DFT results

Si2Cl6* scission to SiCl2SiCl3* + Cl* on Si-terminated Mo3Si (110) precovered by 7.4 Cl nm⁻², 1.35 nm² cell by rev-vdW-DF2 (remark: this method missed its lab check on clean surfaces' barriers; the barrier may be too high, as the path starts above the reactants' lowest state; the layer rearranges into a higher form than its reference, and a lower one may exist) => Ea from the adsorbed reactant 2.15 eV, apparent activation energy relative to the gas-phase reactant 1.69 eV
decomposition of surface-bound CCCHCHO to surface-bound CHCHCC and oxygen adatom on Rh(100) by r2SCAN+rVV10//rev-vdW-DF2 (remark: the same calculation in rev-vdW-DF2 missed its lab check) => Ea from the adsorbed reactant 1.25 eV
reaction Ru(EtCp)(dmpd)* → Ru(CH3C(CH2)CHC(CH2)CH2)(EtCp)* + H* on Ru(10-15) precovered with 1.2 dmpd per nm², 1.69 nm² cell, dmpd: 2,4-dimethylpentadienyl by RPBE//rev-vdW-DF2 (remark: the reactant is unbound in this method, so this means little) => Ea from the adsorbed reactant 0.91 eV
CH3C(CH)NCCHN(ads) → CH2C(CH)NCCHN(ads) + H(ads) on CoSi2(110) with mixed Co/Si termination by RPBE//rev-vdW-DF2 => Ea from the adsorbed reactant 1.25 eV
the reaction Ni(CH2CHCH2)(Cp)* → Ni(Cp)* + CH2CHCH2* on Ni/Si-terminated NiSi(111) precovered with 1.9 (Cp) per nm², 1.54 nm² cell by rev-vdW-DF2 (remark: this method missed its lab check on clean surfaces' barriers; DFT didn't follow the whole path) => Ea from the adsorbed reactant 0.30 eV, apparent activation energy relative to the gas-phase reactant -1.68 eV
surface reaction SiH2I2* → SiHI2* + H* over IrSi(011), Si-terminated, axes b < a < c, with a preadsorbed F density of 5.1 per nm², 1.57 nm² cell by r2SCAN+rVV10//rev-vdW-DF2 (remark: the same calculation in rev-vdW-DF2 missed its lab check on clean surfaces' barriers; it may split as it lands; the saddle is mainly another motion than the bond's breaking) => Ea from the adsorbed reactant 0.07 eV
N(CH3)2-elimination step of adsorbed Mo((CH3)3CN)2(N(CH3)2)2 on Mo(110) at an Zn areal density of 14.3 nm⁻², yielding Mo((CH3)3CN)2(N(CH3)2)* and N(CH3)2*, 1.75 nm² cell by rev-vdW-DF2 (remark: this method missed its lab check on clean surfaces' barriers; DFT didn't follow the whole path) => Ea from the adsorbed reactant 0.73 eV, apparent activation energy relative to the gas-phase reactant -0.46 eV
the reaction CHCHN* → C2H2* + N* on Al-terminated NiAl(100) by RPBE//rev-vdW-DF2 (remark: a much lower path may exist) => Ea from the adsorbed reactant 1.89 eV